Calculated properties

wurtzite beryllium monoxide in P6_3mc, no. 186, -2.25% axial strain in the [0001] direction by HSE06+BSE => lowest direct exciton binding energy 0.665 eV, lowest dipole-allowed exciton energy 8.935 eV, n at 589 nm including e–h interaction 1.790 [measured: unstrained BeO (bromellite (wurtzite type), P63mc): refractive index = 1.719 (at 589 nm); unstrained BeO (wurtzite, P63mc): exciton binding energy = 175 meV]
Ti2PtAl5 in Cmmm, no. 65 by optB88-vdW => density of electronic states g(E) within roughly 0.2 eV on either side of the Fermi level 0.399 states/eV per atom
CaSn2Te3 in P-3m1, no. 164 by MACE-MPA-0 (machine-learned potential) => modulus of rigidity (Hill average) 21.10 GPa, VRH Young's modulus 53.28 GPa, elastic stiffness constant C11 62.95 GPa, elastic stiffness constant C12 18.81 GPa, elastic stiffness constant C13 28.57 GPa, elastic stiffness constant C33 59.58 GPa
Si5Sn in I-4m2, no. 119 by vdW-DF3-opt2 => elastic stiffness constant C33 129.6 GPa, elastic stiffness constant C44 60.12 GPa, polycrystalline Poisson's ratio ν (Hill average) 0.233, Vickers hardness HV from an empirical formula 7.621 GPa, aggregate compressional wave velocity VP 6.742 km s⁻¹, transverse acoustic velocity vT in polycrystalline form 3.976 km s⁻¹